DFT results

Compound & Space group & System & Functional & Remark & Result \\
\hline
RbPS3(110) surface & Immm & 21.4 Å film & DFT (PBEsol) & - & conduction band minimum below the vacuum level 3.42 eV \\
SrMg2F6(11-20) surface & P-31m & 10.5 Å film & HSE06 hybrid DFT & doubtful: it includes the strain energy of another functional's geometry & surface energy 0.68 J m-2 \\
Sn2Pb3HgSe6 & C2/m & - & HSE06 hybrid DFT & doubtful: it includes the strain energy of another functional's geometry & enthalpy of mixing ΔH_mix from the C2/m end members Sn5HgSe6 and Pb5HgSe6 0.994 meV/atom \\
Ca4Cd3Ag & Im-3m & - & PET-OMat-S (machine-learned potential) & - & bulk elastic modulus 30 GPa \\
MgBeZn2O4 & I-42m & neutral Zn vacancy, 40-atom cell & HSE06 hybrid DFT & - & calculated largest spacing between adjacent energy levels near the Fermi level 2.804 eV; calculated electronic gap between occupied and empty levels 0.000 eV; total spin moment ms of the cell 2 μB; largest on-site spin moment 0.352 μB \\
Mn2Fe(100) surface & C2/m & 4.3 Å film & r2SCAN meta-GGA & - & E_vac − EF 4.51 eV \\
Mn2CoPtNi2Al2 & P-4m2 & - & vdW-DF2 & - & DOS within ~0.4 eV of EF 0.573 states/eV per atom; spin polarisation near the Fermi level 0.44 %; largest on-site spin moment 3.090 μB \\
Ag3Zn4Al4(100) surface & P-1 & 4.7 Å film & vdW-DF-cx & doubtful: it includes the strain energy of another functional's geometry & surface energy 1.40 J m-2 \\
AgIn(100) surface & P2_1/m & 6.5 Å film & PET-OMAD-S (machine-learned potential) & - & surface energy 0.56 J m-2 \\
AuRhO2 & P6_3/mmc & neutral Au interstitial, 32-atom cell, from the pure elements & HSE06 hybrid DFT & doubtful: it includes the strain energy of another functional's geometry & formation enthalpy 6.80 eV \\
SnSi6Ge5 & P1 & - & DFT (PBEsol) & - & density 4.584 g cm⁻³; nearest-neighbor distance averaged over all atoms 2.429 Å; a-axis length 5.865 Å; lattice parameter b 5.876 Å; cell parameter along the c axis 6.839 Å; mean bond length at the Ge site for 4-fold coordination 2.493 Å \\
ordered WSSe0.5Te0.5 & P3m1 & Sb-for-Te substitution (site 1 of 2), 1 in 8 & r2SCAN+rVV10 & - & a-axis length 3.270 Å; cell parameter along the c axis 26.38 Å; mean dopant–neighbour distance over the 3 closest atoms 2.764 Å; change in average atomic volume -0.466 % \\
Ba3ScPb2O9 & P-3m1 & Sb-for-Pb substitution, 1 in 4 & r2SCAN+rVV10 & - & DOS within ~0.4 eV of EF 0.554 states/eV per atom \\
TlIn3ZrTe4 & P-1 & - & r2SCAN meta-GGA & - & V/N 33.2 Å³/atom \\
Mg3Y3Ir2Au(10-10) surface & P-62m & 6.4 Å film & HSE06 hybrid DFT & - & E_vac − EF 3.19 eV \\
Sc2SnN(11-20) surface & R-3m & 4.9 Å film & DFT (PBEsol) & - & E_vac − EF 2.97 eV \\